* HfSeTe, sheet: r²SCAN EA 4.71 eV
* tetragonal scandium orthotantalate (space group I-4m2): HSE calculated bandgap energy 4.17 eV